formula  space group  case  method  remark  surface energy [J/m2]
Ru2SrBa3O9(11-1) surface  No. 15  -  DFT (r2SCAN)  may be polar  0.97
Mo4N3(100) surface  No. 139  -  DFT (r2SCAN)  -  1.15
delta-SnCsI3(101) surface  -  -  r2SCAN+rVV10  -  0.21
ZnSb2F8  C2/m  (001) surface  r2SCAN+rVV10  -  0.20
defect chalcopyrite Al2CdTe4(101) surface  -  -  DFT (r2SCAN)  -  0.45
Co7Fe3(010) surface  No. 12  -  DFT (r2SCAN)  -  2.53
Cu5SiO4(10-2) surface  No. 14  -  DFT (r2SCAN)  -  0.54
CoB(111) surface  No. 63  non-spin-polarized  DFT (r2SCAN)  -  2.27
ordered Mg0.2Zn0.8S(10-11) surface  No. 156  -  DFT (r2SCAN)  may be polar  0.63
Y15VO16(O2)8  Cm  (001) surface  DFT (r2SCAN)  may be polar  0.76
ordered In1.5Al0.5O3(12-32) surface  No. 148  -  DFT (r2SCAN)  -  1.47
AlMg2AgS4(010) surface  No. 31  -  r2SCAN+rVV10  -  0.68